First-principles data

formula & system & method & remark & Al–C stretching force constant for the nearest C atom [eV/Å²] & radial force constant k$_{r}$ between Al and each of the 2nd to 4th closest neighbouring C atoms [eV/Å²] \\
\hline
diamond (carbon) & Al$_\text{C}$, q = +1, 2 unpaired spins & r2SCAN & rough, as its spin state depends on the k-points; sensitive to a small gap between the defect's levels & 29.4 & 18.1 \\